| compound | system | functional | remark | per-solute average segregation energy vs. the ground-state site in bulk Ir, negative if bound [eV] |
|---|---|---|---|---|
| asymmetric Σ75 grain boundary (3 -4 0)/(2 -11 10) (52.2°) of Ir (fcc) with H at the interface | lowest configuration found in the search, areal density 3.61 solute atoms/nm² | RPBE | not checked against measurements | -0.82 |